## (101)-oriented α-cristobalite SiO2 with a single-silanol surface concentration of 4.9 × 10¹⁴ cm⁻², Zr atom (in C7H13N2Zr; bonded to 2 N and 5 C, and to O of the surface) of the adsorbed product of the step O-Zr(C5H5)(NMe2)2* + NH3 → O-Zr(C5H5)(NH2)(NMe2)* + HNMe2 (earlier: ZrCp(NMe2)3 binds at O-H and loses NMe2 as HNMe2), surface coverage 0.61 nm⁻²
r²SCAN+rVV10 results
remark: the product may have lower forms
shortest bond length Zr-N: 2.03 Å
longest bond length Zr-N: 2.12 Å
shortest bond length Zr-C: 2.50 Å
longest bond length Zr-C: 2.56 Å
bond length Zr-O (to the surface): 1.99 Å
height above the adsorbate-free surface's top heavy atom: 1.7 Å

## OH/H-terminated Si(100)-(2×1) (one of each per dimer, all OH on the same side of the dimer row), Zr atom (in C8H25N4Zr; bonded to 4 N, and to O of the surface) of reacted Zr(NMe2)4 (turned into C8H25N4Zr (with H from the slab, on O)), surface coverage 0.85 nm⁻²
r²SCAN+rVV10 results
remark: other products may be lower
shortest bond length Zr-N: 2.05 Å
longest bond length Zr-N: 2.46 Å
bond length Zr-O (to the surface): 1.99 Å
height above the adsorbate-free surface's top heavy atom: 2.0 Å

## gaseous tetrakis(diethylamido)zirconium (Zr(NEt2)4), Zr atom (bonded to 4 N), free molecule
r²SCAN+rVV10 results
shortest bond length Zr-N: 2.06 Å
longest bond length Zr-N: 2.08 Å

## hydroxylated monoclinic ZrO2 (-111) facet with 4.5 μ-OH groups per nm², Zr atom (in C9H24N3Zr; bonded to 3 N, and to 2 O of the surface) of the adsorbed product of the step O-H* + Zr(NEtMe)4 → O-Zr(NEtMe)3* + HNEtMe, surface coverage 0.75 nm⁻²
r²SCAN+rVV10 results
remark: the product may have lower forms
shortest bond length Zr-N: 2.09 Å
longest bond length Zr-N: 2.23 Å
shortest bond length Zr-O (to the surface): 1.91 Å
longest bond length Zr-O (to the surface): 2.23 Å
height above the adsorbate-free surface's top heavy atom: 1.2 Å